First-principles data

With PBEsol on r²SCAN+rVV10 geometries, we obtain for a Pca2_1 ZrO2 (011) slab in vacuum (8 cation layers) (P ∥ c, 1 HF(ads) per face, 38 Å² cell) (remark: not checked against measurements; includes the effect of the field from its faces' net charge; the bare film is only metastable; it may have no barrier to the lower form; only metastable) an energy change from the bare film (per HF taken up, negative if favorable) of -2.310 eV. Calculations on a free-standing (100) film of 8 cation layers cut from tetragonal (P42/nmc) Hf0.5Zr0.5O2 (indexed on a 3.6 × 3.6 × 5.2 Å cell, Hf and Zr in alternate planes, with 1 × (O replaced by NH) on each face per 37 Å² cell) with r²SCAN on r²SCAN+rVV10 geometries (remark: not checked against measurements; the bare film is only metastable; it may have no barrier to the lower form; only metastable) yield an energy change from the bare film (per O replaced by NH, taking up NH3 and giving off H2O, negative if favorable) of 0.908 eV.